crystal, symmetry, functional, computed E_g [eV]
Pb₄ZnS₄Se, #160, TASK, 1.9
MgZn₂As₂, #164, DFT-r2SCAN, 0.5